DFT results

HSE predicts that B10N8AsP [C222] has an energy of mixing from B5N4P and B5N4As in the I-4m2 structure of 1.164 meV/atom.